DFT results

Task: estimate the SevenNet-0 (machine-learned potential) result for a cadmium-on-zinc substitution (site 1 of 2) in ordered Mg0.2Zn0.8Te (space group I-4m2) (1-in-12 replacement).
Answer: substitution energy 0.04 eV

Q: What does MACE-MPA-0 (machine-learned potential) give for a niobium-on-tantalum substitution in TaMnPt2 (space group P4/mmm) (1-in-8 replacement)?
A: The substitution energy is 0.28 eV.

Q: What does GGA-PBEsol give for a neutral Cu-on-Mn antisite in GdMn4Cu3O12 (space group Im-3) (40-atom cell)?
A: The mean outward shift of the defect site's first shell of neighbours is 0.083 Å and the largest shift of a host atom is 0.084 Å.

Task: estimate the GGA-PBEsol result for neutral antisite iron on the rhodium sublattice in Fe4RhPt (space group F-43m) (24 atoms per supercell).
Answer: density of states within about 0.4 eV of the Fermi level 1.111 states/eV per atom, spin polarisation near the Fermi level 18.50 %, net spin moment of the cell 39.77 μB and largest spin moment on one atom 2.881 μB